Task: estimate the r2SCAN meta-GGA result for Ru on the Si sublattice at the (131) twin in C54 TiSi2 (2.74 solutes/nm², a < b < c setting) (remark: the solute changed the boundary's structure).
Answer: shortest Ru-Si distance 2.46 Å, shortest Ru-Ti distance 2.63 Å, Bader charge of the Ru solute -0.98 e and expansion normal to the boundary, relative to the clean one 0.05 Å